TaSc2BiO8 (No. 65) by HSE06 → electronic permittivity 4.72, refractive index 2.17, birefringence 0.322, reflectance below the gap 0.137, electronic polarisability 19.6 Å³ per formula unit
CrCaP2O7 (No. 2), at 300 K by r2SCAN+U → median speed (heat carriers along the worst direction) 1.7 km/s, median lifetime (heat carriers along the worst direction) 4.2 ps
FeThAsN (No. 129) by r2SCAN → mean on site force constant (Th) 256 N/m, mean on site force constant (Fe) 123 N/m, mean on site force constant (As) 130 N/m, mean on site force constant (N) 193 N/m
Be2MgTe3 (No. 9) by r2SCAN+rVV10 → rms displacement along one axis at 298 K (Mg) 0.118 Å, rms displacement along one axis at 298 K (Be) 0.111 Å, rms displacement along one axis at 298 K (Te) 0.098 Å